[RPBE ΔSCF on r2SCAN+rVV10 geometries] pristine Co(0001), C atom (bonded to O, and to 3 Co of the surface) of intact adsorbed CO, at a coverage of 1.19/nm² (remark: not checked against measurements): C 1s BE shift (after adding the work function of the surface without adsorbates, reference: C attached to O in CO vapor) = -6.21 eV
[HSE06 ΔSCF on r2SCAN+rVV10 geometries] fluorinated bixbyite Y2O3(111) at a bridging F coverage of 3.1 nm⁻², C atom (in C2H3O2; bonded to 3 H and C) of reacted acetic acid (split into C2H3O2 (on Y) and H (on O)), at a coverage of 0.52/nm² (remark: not checked against measurements; other products may be lower): ΔBE(C 1s) vs. C bonded to 3 H and C in AcOH(g) = -1.15 eV
[HSE06 ΔSCF on r2SCAN+rVV10 geometries] bare Si0.5Ge0.5(100), with buckled dimers (p(2×2)), C atom (in C4H10AlO; bonded to H, O and 2 C) of reacted AlMe2(OiPr) (split into C4H10AlO (on Ge and Si) and CH3 (on Si)), coverage 0.82 per nm² (remark: not checked against measurements; one random arrangement of the alloy; other products may be lower; less sure, as electrons probably drifted into a level that the hole pulls down): ΔBE(C 1s) vs. C bonded to H, O and 2 C in AlMe2(OiPr)(g) = 0.30 eV
[PBEsol ΔSCF on r2SCAN+rVV10 geometries] pristine Cu(111), C atom (bonded to 3 H and C; C-C 1.51 Å; one of 6 alike) of intact adsorbed Ti(OiPr)4, at a coverage of 0.67/nm² (remark: not checked against measurements; the hole is probably overscreened in this small cell): core-level C 1s binding-energy shift (relative to C bonded to 3 H and C in gaseous Ti(OiPr)4, after adding the adsorbate-free surface's work function) = -0.08 eV
[PBEsol ΔSCF on r2SCAN+rVV10 geometries] bare h-La2O3(0001), C atom (bonded to 2 O and C, and to O and La of the surface) of intact adsorbed acetic acid, at a coverage of 0.83/nm² (remark: not checked against measurements; at best metastable, as a reacted form is lower; a little less sure, as it converged slowly): ΔBE(C 1s) vs. C bonded to 2 O and C in AcOH(g) = -2.04 eV
[HSE06 ΔSCF] SiO2/4H-SiC(11-20) stack, C atom (bonded to 1 C at 1.51 Å and 3 Si at 1.96 to 1.99 Å; 1.6 Å from the defect's centre; 5.5 Å into the 4H-SiC from the interface) at a Si vacancy (charge +2; 6.8 Å into the 4H-SiC from the interface) in a stack (remark: atoms' shifts narrowly missed their lab check; one small model of the interface; atoms move off their sites): C 1s core-level shift relative to the mean binding energy inside defect-free 4H-SiC = 1.86 eV
[HSE06 ΔSCF on r2SCAN+rVV10 geometries] ZnO(10-10) (wurtzite, clean surface), C atom (in C4H12NSi; bonded to 2 H, N and C; one of 2 alike) of the adsorbed product of the step SiH2(NEt2)2 → SiH2(NEt2)* + NEt2*, at a coverage of 0.75/nm² (remark: not checked against measurements; the product may have lower forms): C 1s binding energy shift relative to gas-phase SiH2[N(C2H5)2]2 (C bonded to 2 H, N and C) = 0.26 eV
[RPBE ΔSCF on r2SCAN+rVV10 geometries] bare Mo(110), C atom (bonded to 3 H and C; one of 3 alike) of intact adsorbed (2,4-dimethylpentadienyl)(ethylcyclopentadienyl)ruthenium, coverage 0.89 per nm² (remark: not checked against measurements; partly dissociated, with a bond stretched by over 18%; the hole is probably overscreened in this small cell; a charge-transfer final state, so the main line may lie higher): core-level C 1s binding-energy shift (relative to C bonded to 3 H and C in gaseous Ru(EtCp)(dmpd), C-C 1.50 Å, after adding the adsorbate-free surface's work function) = -0.10 eV
[PBEsol ΔSCF on r2SCAN+rVV10 geometries] amorphous SiO2 with 4.1 OH groups/nm², C atom (in C8H20HfO4; bonded to 2 H, O and C; C-O 1.45 Å, C-C 1.51 Å) of reacted Hf(OEt)4 (split into C6H15HfO3 (on O) and C2H5O (on Si)), at a coverage of 0.34/nm² (remark: not checked against measurements; one small patch, and a learned potential made the glass; the surface is metastable, as it has a lower form; other products may be lower): core-level C 1s binding-energy shift (relative to C bonded to 2 H, O and C in gaseous Hf(OEt)4) = 0.26 eV
[RPBE ΔSCF on r2SCAN+rVV10 geometries] pristine Ru(0001), C atom (in C14H18Ru; bonded to 2 C and Ru, and to Ru of the surface) of reacted Ru(EtCp)2 (rearranged), at a coverage of 0.99/nm² (remark: not checked against measurements; other products may be lower): core-level C 1s binding-energy shift (relative to C bonded to H, 2 C and Ru in gaseous Ru(EtCp)2, the higher in binding energy of 2 such, after adding the adsorbate-free surface's work function) = -1.09 eV
[HSE06 ΔSCF on r2SCAN+rVV10 geometries] hydroxylated (001) surface of anatase TiO2 with 4.7 terminal OH groups per nm², C atom (in C11H24HfN3; bonded to 3 H and N; one of 6 alike) of reacted HfCp(NMe2)3 (turned into C11H24HfN3 (with H from the slab, on O)), at a coverage of 0.78/nm² (remark: not checked against measurements; the real surface's full reconstruction is left out; other products may be lower): ΔE_B(C 1s) relative to C bound to one N and 3 H in gaseous (C5H5)Hf[N(CH3)2]3 = -0.15 eV
[r2SCAN ΔSCF on r2SCAN+rVV10 geometries] pristine Al(111), C atom (in CH3; bonded to 3 H, and to Al of the surface; one of 2 alike) of the adsorbed product of the step AlMe2* → AlMe* + Me* (earlier: AlMe3 monomer dissociates at its bond to Me), at a coverage of 0.91/nm² (remark: not checked against measurements; the product may have lower forms): vacuum-referenced C 1s BE shift (adsorbate-free substrate's work function added) from the vapor-phase AlMe3 value for C with bonds to 3 H and Al = -2.29 eV, initial-state part of the C 1s shift (relative to C bonded to 3 H and Al in gaseous AlMe3, after adding the adsorbate-free surface's work function) = 0.29 eV, final-state (screening) part of the C 1s shift (relative to C bonded to 3 H and Al in gaseous AlMe3, after adding the adsorbate-free surface's work function) = -2.58 eV
[RPBE ΔSCF on r2SCAN+rVV10 geometries] adsorbate-free CoSi2(111) cut to expose an intact Si-Co-Si sandwich layer, C atom (in a molecule with no bond to the surface; bonded to 2 H, C and Ga; one of 3 alike) of intact adsorbed GaEt3, at a coverage of 0.91/nm² (remark: not checked against measurements; at best metastable, as a reacted form is lower; a charge-transfer final state, so the main line may lie higher): core-level C 1s binding-energy shift (relative to C bonded to 2 H, C and Ga in gaseous GaEt3, after adding the adsorbate-free surface's work function) = -2.05 eV
[LAK ΔSCF on r2SCAN geometries] non-crystalline HfO2 confined between the (001) faces of two Ti3AlC electrodes, C atom (bonded to 6 Ti at 2.08 to 2.13 Å; 3.0 Å from the defect's centre; 2.0 Å into the electrode from the electrode's outer plane) at interstitial O (4.0 Å into the electrode from the electrode's outer plane) in a stack (remark: atoms' shifts narrowly missed their lab check; one small model of the interface; the stack's own moments are left out): E_B(C 1s, with defect) − E_B(C 1s, same atom without defect) = 0.02 eV
[r2SCAN ΔSCF on r2SCAN+rVV10 geometries] bare Pd(111), C atom (in C6H14NSi; bonded to 3 H and C; one of 4 alike) of reacted SiH3(NiPr2) (split into C6H14NSi (on Pd) and 3 × H (on Pd)), coverage 0.95 per nm² (remark: not checked against measurements; other products may be lower; the hole is probably overscreened in this small cell): vacuum-referenced C 1s binding-energy shift (work function of the adsorbate-free surface added) vs. gas-phase SiH3(NiPr2) (C bonded to 3 H and C) = -0.50 eV, core-hole relaxation part of the work-function-corrected ΔE_B(C 1s) w.r.t. C attached to 3 H and C in gas-phase SiH3(NiPr2) (adsorbate-free surface's φ added) = -1.54 eV
[PBEsol ΔSCF on r2SCAN+rVV10 geometries] NH2-, OH- and NH-terminated amorphous Si2N2O (1.7, 3.4 and 3.4 per nm², respectively), C atom (bonded to H and 2 C) of intact adsorbed hexafluoroacetylacetone (enol), at a coverage of 0.85/nm² (remark: not checked against measurements; one small patch, and a learned potential made the glass; the surface is metastable, as it has a lower form; at best metastable, as a reacted form is lower): C 1s binding energy minus that of C attached to H and 2 C in gas-phase hexafluoroacetylacetone = -2.18 eV